Calculated properties

GFN1-xTB (tight binding) predicts that rhombohedral GeSi$_2$N$_4$ (No. 160) (remark: doubtful) has a directionally averaged hole effective mass (harmonic mean) of 3.006 m₀.
LDA predicts that trigonal InY$_2$AlN$_4$ (No. 156) (+0.5% (0001) biaxial strain) has a directionally averaged hole effective mass (harmonic mean) of 1.843 m₀.
LAK predicts that rhombohedral LaScAl$_2$O$_6$ (No. 155) (pressurized to 7.5 GPa) has a directionally averaged hole effective mass (harmonic mean) of 1.051 m₀.
LDA gives InAlO3 (Cm) (remark: doubtful) a directionally averaged hole effective mass (harmonic mean) of 2.992 m₀.
r2SCAN gives trigonal InGa$_5$P$_6$ (No. 156) (shear strain of +3.6% between the [1$\bar{1}$00] and [11$\bar{2}$0] directions) a directionally averaged hole effective mass (harmonic mean) of 0.341 m₀, a strain energy of 4.517 meV per atom and a shear stress σ$_s$ of 1.886 GPa.
r2SCAN gives tetragonal SrCaTi$_2$O$_6$ (No. 99) (+3.6% (001) biaxial strain) (remark: doubtful) a directionally averaged hole effective mass (harmonic mean) of 1.247 m₀.
vdW-DF-C09 predicts that SnGeS2 (Cc) has a directionally averaged hole effective mass (harmonic mean) of 0.326 m₀ and a ΔE relative to the Pmn21 configuration of -1.492 meV per atom.
r2SCAN+D3(BJ) gives monoclinic Al$_8$Te$_2$Se$_3$S$_3$ (No. 8) (-1.5% (100) biaxial strain) a directionally averaged hole effective mass (harmonic mean) of 0.375 m₀, a strain energy of 4.455 meV per atom and a half-trace of the in-plane stress tensor (compression negative) of -1.891 GPa.
AM05 predicts that RbZn2BO3Cl2 (R32) has a directionally averaged hole effective mass (harmonic mean) of 2.063 m₀.
WC predicts that tetragonal Sr$_2$ZrSnO$_6$ (No. 87) (remark: doubtful) has a directionally averaged hole effective mass (harmonic mean) of 2.422 m₀.
PBE predicts that monoclinic Cd$_6$HgSeTe$_6$ (No. 8) (remark: doubtful: the gap is so narrow that the bands may be inverted) has a directionally averaged hole effective mass (harmonic mean) of 0.080 m₀.
PBEsol predicts that trigonal TiSiC$_2$ (No. 156) (+1.5% equibiaxial strain in (0001), other strain components zero) has a directionally averaged hole effective mass (harmonic mean) of 0.360 m₀, a strain energy of 7.342 meV per atom and a half-trace of the in-plane stress tensor (compression negative) of 6.721 GPa.
r2SCAN predicts that monoclinic GaAl$_2$As$_3$ (No. 8) (Cm chemical order, 39% hetero-pairs) has a directionally averaged hole effective mass (harmonic mean) of 0.223 m₀.
revTPSS predicts that orthorhombic Ba$_3$Ti$_2$ZrO$_9$ (No. 65) (-1.6% (001) biaxial strain) (remark: doubtful) has a directionally averaged hole effective mass (harmonic mean) of 1.236 m₀.
PBE+D3(BJ) gives rock-salt RbBr (Fm-3m) (+2% biaxial strain in the (001) plane) a directionally averaged hole effective mass (harmonic mean) of 1.481 m₀, a strain energy of 3.743 meV per atom and a half-trace of the in-plane stress tensor (compression negative) of 0.685 GPa.
PBE+D3(BJ) gives AsTaF8 (Cmmm) (at 1.5 GPa) (remark: doubtful) a directionally averaged hole effective mass (harmonic mean) of 2.250 m₀.
PBE+U predicts that cubic BaMgZrTiO$_6$ (No. 216) (remark: doubtful) has a directionally averaged hole effective mass (harmonic mean) of 1.384 m₀.
PBE predicts that trigonal MgZn$_5$O$_6$ (No. 164) (-1% [11$\bar{2}$0] uniaxial strain) has a directionally averaged hole effective mass (harmonic mean) of 1.083 m₀, a strain energy of 0.654 meV per atom and a uniaxial stress σ (positive in tension) of -1.960 GPa.
PBEsol gives orthorhombic ZrS$_2$ (No. 29) a directionally averaged hole effective mass (harmonic mean) of 0.364 m₀.
PBEsol+U predicts that rhombohedral Mg$_2$Zn$_3$Se$_2$Te$_3$ (No. 160) has a directionally averaged hole effective mass (harmonic mean) of 0.302 m₀.
GFN1-xTB (tight binding) predicts that a sheet of ZrPtS2Se2 (+1.5% uniaxial strain in its plane, at right angles to a shortest lattice vector) has a directionally averaged hole effective mass (harmonic mean) of 0.909 m₀, a strain energy of 0.720 meV per atom and a 2D uniaxial stress σ (positive in tension) of 0.403 N/m.
LDA gives beta-In$_2$S$_3$ (-0.5% (001) biaxial strain) a directionally averaged hole effective mass (harmonic mean) of 1.179 m₀, a strain energy of 0.249 meV per atom and a half-trace of the in-plane stress tensor (compression negative) of -0.314 GPa.
PBEsol predicts that rhombohedral Li$_2$TaNbO$_6$ (No. 148) (-2% [1$\bar{1}$00] uniaxial strain) (remark: doubtful) has a directionally averaged hole effective mass (harmonic mean) of 1.637 m₀.
r2SCAN gives MgZnAl4O8 (Cm) (-0.75% biaxial strain in the (001) plane) a directionally averaged hole effective mass (harmonic mean) of 3.268 m₀, a strain energy of 1.107 meV per atom and a half-trace of the in-plane stress tensor (compression negative) of -2.221 GPa.